{"formula": "tetragonal Pd5SnTe2", "sg": "I4/mmm", "xc": "optB88-vdW", "DOS near EF (about ±0.2 eV) [states/eV per atom]": 0.360}
{"formula": "tetragonal MgMnP", "sg": "P4/nmm", "case": "(100)-oriented surface, film thickness 5.6 Å", "xc": "PBEsol", "DOS near EF (about ±0.2 eV) [states/eV per atom]": 0.595, "DOS spin polarization near EF [%]": -8.09, "maximum local spin moment [Bohr magnetons]": 2.182}
{"formula": "Mo4BSi", "sg": "P4/mcc", "case": "(110) surface, 8.1 Å film", "xc": "HSE12s", "DOS near EF (about ±0.2 eV) [states/eV per atom]": 0.575}
{"formula": "tetragonal NbSn2", "sg": "I4/mcm", "case": "(100)-oriented surface, film thickness 10.3 Å", "xc": "HSE06", "DOS near EF (about ±0.2 eV) [states/eV per atom]": 0.592}
{"formula": "tetragonal BaCo2N2", "sg": "I4/mcm", "xc": "LDA", "DOS near EF (about ±0.2 eV) [states/eV per atom]": 0.203}
{"formula": "HgSnBi2", "sg": "Fm-3m", "case": "(110) surface, 8.1 Å film", "xc": "HISS+SOC", "remark": "doubtful", "DOS near EF (about ±0.2 eV) [states/eV per atom]": 0.499}
{"formula": "BaNiSi", "case": "slab model of the (001) surface, around 8 Å in thickness, indices relative to the ordered structure's axes, outermost Si exchanged for Ge", "xc": "PBEsol", "DOS near EF (about ±0.2 eV) [states/eV per atom]": 0.870}
{"formula": "Ti4SiBi2", "case": "(101) film, about 9 Å thick (on the ordered crystal's own axes), with Hf for the outermost Ti", "xc": "HSE06", "DOS near EF (about ±0.2 eV) [states/eV per atom]": 0.636}
{"formula": "trigonal AsClCu2", "sg": "P3m1", "xc": "PBEsol", "DOS near EF (about ±0.2 eV) [states/eV per atom]": 0.386, "mean carrier speed at the Fermi energy [10⁵ m/s]": 4.838}
{"formula": "WPtAu", "sg": "P4/nmm", "case": "(101) surface, 8.1 Å film", "xc": "r2SCAN+rVV10", "DOS near EF (about ±0.2 eV) [states/eV per atom]": 0.603}
{"formula": "Ir3Zn", "sg": "I4/mmm", "case": "(100) surface, 7.6 Å film", "xc": "vdW-DF3-opt2", "DOS near EF (about ±0.2 eV) [states/eV per atom]": 0.975}
{"formula": "monoclinic AuCa2Ge2", "sg": "C2/m", "case": "(010)-oriented surface, film thickness 6.6 Å", "xc": "r²SCAN", "DOS near EF (about ±0.2 eV) [states/eV per atom]": 0.544}
{"formula": "CaMgAg5", "sg": "I-4m2", "case": "(100) surface, 3.5 Å film", "xc": "MGGAC", "remark": "doubtful", "DOS near EF (about ±0.2 eV) [states/eV per atom]": 0.306}
{"formula": "cubic Mg6NSi2", "sg": "Fm-3m", "xc": "r2SCAN+rVV10", "DOS near EF (about ±0.2 eV) [states/eV per atom]": 0.403}
{"formula": "MnP-type SV", "case": "(110)-oriented surface, film thickness 6.9 Å", "xc": "r²SCAN", "DOS near EF (about ±0.2 eV) [states/eV per atom]": 0.882}
{"formula": "YPt2GaGe", "sg": "P4/nmm", "xc": "r²SCAN", "DOS near EF (about ±0.2 eV) [states/eV per atom]": 0.518}
{"formula": "tetragonal B2BaRh2", "sg": "I4/mmm", "xc": "rMS-RPBEl", "DOS near EF (about ±0.2 eV) [states/eV per atom]": 0.239}
{"formula": "tetragonal BiRuSc2", "sg": "P4/mmm", "case": "(110)-oriented surface, film thickness 4.6 Å", "xc": "PBEsol", "DOS near EF (about ±0.2 eV) [states/eV per atom]": 0.799}
{"formula": "Sc3CF3", "sg": "R-3", "case": "sheet, 1 layer", "xc": "HSE06+D3(BJ)", "DOS near EF (about ±0.2 eV) [states/eV per atom]": 0.304}
{"formula": "Nb4WMo5", "sg": "P4/mmm", "case": "(110) surface, 6.8 Å film", "xc": "r²SCAN", "DOS near EF (about ±0.2 eV) [states/eV per atom]": 1.114}
{"formula": "orthorhombic ordered Mg0.6Zn0.4", "sg": "Immm", "case": "(100)-oriented surface, film thickness 4.4 Å", "xc": "r2SCAN+D3(BJ)", "remark": "doubtful", "DOS near EF (about ±0.2 eV) [states/eV per atom]": 0.407}
{"formula": "orthorhombic Fe6NiPt5", "sg": "Immm", "case": "(001)-oriented surface, film thickness 5.6 Å", "xc": "r²SCAN", "DOS near EF (about ±0.2 eV) [states/eV per atom]": 0.866, "DOS spin polarization near EF [%]": -61.80, "maximum local spin moment [Bohr magnetons]": 3.417}
{"formula": "tetragonal AlCu2Ni", "sg": "I4/mmm", "case": "(100)-oriented surface, film thickness 7.0 Å", "xc": "HSE06", "DOS near EF (about ±0.2 eV) [states/eV per atom]": 0.298}
{"formula": "trigonal Ni2RhTe6", "sg": "P-31m", "case": "(11-20)-oriented surface, film thickness 13.4 Å", "xc": "PBEsol", "DOS near EF (about ±0.2 eV) [states/eV per atom]": 0.456}
{"formula": "monoclinic TaW5", "sg": "C2/m", "xc": "LDA", "DOS near EF (about ±0.2 eV) [states/eV per atom]": 0.388}
{"formula": "hexagonal GeNbRu", "sg": "P-6m2", "case": "(11-20)-oriented surface, film thickness 8.5 Å", "xc": "HSE06", "DOS near EF (about ±0.2 eV) [states/eV per atom]": 0.616}
{"formula": "trigonal Mg2Pd3Sb", "sg": "P-3m1", "case": "(11-20)-oriented surface, film thickness 9.1 Å", "xc": "HSE06", "DOS near EF (about ±0.2 eV) [states/eV per atom]": 0.281}
{"formula": "Nb2Si", "sg": "I4/mcm", "case": "(101) surface, 5.9 Å film", "xc": "LDA", "DOS near EF (about ±0.2 eV) [states/eV per atom]": 0.908}
{"formula": "orthorhombic GaHf2Zn2", "sg": "Cmmm", "case": "(110)-oriented surface, film thickness 12.0 Å", "xc": "mTASK", "DOS near EF (about ±0.2 eV) [states/eV per atom]": 0.631}
{"formula": "ScHfCu", "sg": "I4mm", "xc": "HSE06", "DOS near EF (about ±0.2 eV) [states/eV per atom]": 0.947, "mean carrier speed at the Fermi energy [10⁵ m/s]": 2.677}
{"formula": "monoclinic Te4VZr2", "sg": "C2/m", "case": "(110)-oriented surface, film thickness 11.2 Å", "xc": "BEEF-vdW", "DOS near EF (about ±0.2 eV) [states/eV per atom]": 0.535, "DOS spin polarization near EF [%]": 27.35, "maximum local spin moment [Bohr magnetons]": 2.497}
{"formula": "monoclinic S2Sc3Se2", "sg": "C2/m", "case": "(001)-oriented surface, film thickness 6.4 Å", "xc": "r²SCAN", "DOS near EF (about ±0.2 eV) [states/eV per atom]": 0.403}